MnNi4Si4Ge2 (C2) by DFT (r2SCAN) → volume per atom 14 A^3/atom
MgLa₃Al(001) slab (Cmcm, No. 63), film 10.9 angstroms in thickness by TM (remark: doubtful: it includes the strain energy of another functional's geometry) → surface energy 0.9 J m-2